DFT results

AgO3Se (space group P-1) / r2SCAN+D3(BJ) (remark: doubtful: it relaxed to a cell whose proportions differ from the given one's by over 8%) / formation energy: -0.47 eV per atom
AsHgSb (space group P3m1) / rev-vdW-DF2 (remark: without LO-TO splitting) / highest-frequency Γ mode without LO–TO splitting: 184 cm-1
NaAlAsH (space group P63mc) / rSCAN / V/N: 18.6 A^3/atom
HgMg2S2Se (space group R3m) / DFT (PBEsol) / bulk elastic modulus: 54 GPa
HgSe6Sn5 (space group C2/m) / DFT (PBEsol) / Debye temperature from elastic constants: 185.2 K
GeMoTe3 (space group R-3) / r2SCAN+rVV10 / net spin moment: 0.59 μ_B/atom
N5Nb2TiV2 (space group P3m1) / DFT-LDA / computed electronic band gap: 0.00 eV
ordered Mg0.25Cd0.75Te (space group Pmm2) / HSE06 hybrid DFT / computed minimum direct band gap: 1.918 eV
C2NTi3 (space group P-3m1), +1.6% uniaxial strain along [1-100] / GFN1-xTB (tight binding) / min. optical phonon freq. at Γ (imag. as negative): 140.9 cm-1
O3P2 (space group Fdd2) / HISS / computed minimum direct band gap: 5.957 eV
ordered Rb0.5Li0.5Br (space group Immm), +0.75% uniaxial strain along [100] / DD-r2SCANH / computed minimum direct band gap: 7.290 eV
CdCl6Na2Pb (space group R3), +0.5% uniaxial strain along [1-100] / DFT (PBEsol) / V/N: 26.3 A^3/atom
Cu2InLaO4 (space group P-3m1), -3% biaxial strain in the (0001) plane / HISS+SOC / computed minimum direct band gap: 3.654 eV / energy relative to the unstrained structure: 17.08 meV/atom / mean in-plane stress σ∥ (positive = tensile): -5.924 GPa
Sc3P2Se (space group Immm), on the lattice of Sc3As2Se / OFR2 / mean density of states in a window of roughly ±0.2 eV centred on EF: 0.321 states/eV per atom
AgInGeTe3S (space group P1) / HSE06 hybrid DFT (remark: doubtful: it includes the strain energy of another functional's geometry) / alloy formation enthalpy from the I-4 parent compounds AgInGeS4 and AgInGeTe4: 15.92 meV/atom
Ag2ZnCl4 (space group I-4) / r2SCAN meta-GGA / V/N: 25.6 A^3/atom
FeTe (space group P6_3/mmc) / r2SCAN meta-GGA (remark: doubtful: the run may have ended in a false, metastable or unconverged electronic or spin state) / mean density of states in a window of roughly ±0.4 eV centred on EF: 0.961 states/eV per atom / electron spin polarization in an energy window around EF: -50.30 % / highest zone-center phonon frequency of the computed cell: 178.4 cm-1
21R-CSi, +1.2% uniaxial strain along [1-100] / DFT (PBEsol) / energy relative to the unstrained structure: 2.124 meV/atom / uniaxial stress (+ tensile, − compressive): 5.476 GPa
CrIr3 (space group Pm-3m), +2% uniaxial strain along [111] / optB86b-vdW / mean density of states in a window of roughly ±0.2 eV centred on EF: 0.752 states/eV per atom / mean Fermi velocity ⟨vF⟩: 5.415 10⁵ m/s / electron spin polarization in an energy window around EF: 41.75 % / maximum site-projected spin moment: 1.706 Bohr magnetons / energy relative to the unstrained structure: 10.50 meV/atom / uniaxial stress (+ tensile, − compressive): 12.10 GPa
ordered BiTe0.5S0.5 (space group R3m) / DFT (PBEsol) / V/N: 27.6 A^3/atom
Ag2GeLaSi (space group I4mm), +1.2% biaxial strain in the (001) plane / HSE06 hybrid DFT / V/N: 20.6 A^3/atom
Sr5MgS6 (space group C2/m), +2.4% uniaxial strain along [010] / HSE06 hybrid DFT / cell length a: 7.206 Å / cell parameter along the b axis: 12.86 Å / cell parameter along the c axis: 7.195 Å / density: 3.466 g cm⁻³ / mean nearest-neighbour distance: 2.868 Å / shortest Mg–neighbor distance in the first coordination shell: 2.755 Å
Mn6NbTa2V3 (space group Cmmm) / AM05 (remark: doubtful: it includes the strain energy of another functional's geometry) / alloy formation enthalpy from the P4/mmm parent compounds NbVMn2 and TaVMn2: 0.381 meV/atom
Ag4EuSb2 (space group R-3m) / r2SCAN meta-GGA / min. optical phonon freq. at Γ (imag. as negative): 47.73 cm-1